DFT results

C6NbZr5 (C2/m), dilute Ge impurity; r2SCAN; ΔH_sol(Ge on C site) 2.25 eV; E_sol(Ge_C) at the solubility limit 2.72 eV; ΔV per Ge-for-C substitution 13.3 Å³
Sr7Nb6O21 (R-3), interstitial He; r2SCAN; binding energy of a single interstitial He atom -1.37 eV; effective volume of one added helium atom 5.3 Å³; ΔM_tot of the cell on adding one He atom 0.00 Bohr magnetons